Computed values

| Formula | System | Functional | Remark | ¹⁷O NMR quadrupolar coupling parameter C_Q [MHz] | Electric field gradient asymmetry parameter |
|---|---|---|---|---|---|
| low-density amorphous structure of InGaZnO₄ at 5.53 grams per cubic centimetre | O atom (bonded to 3 In and 1 Zn; 2.75 Å from the defect) at an O vacancy holding one H (charge +1; as H on metal; the missing O was bonded to 4 In; nearest metals In at 2.2 Å, In at 2.3 Å, In at 2.5 Å, In at 2.5 Å and Ga at 3.5 Å) | DFT-r2SCAN | such values missed their lab check; a learned potential made the glass | -2.63 | 0.44 |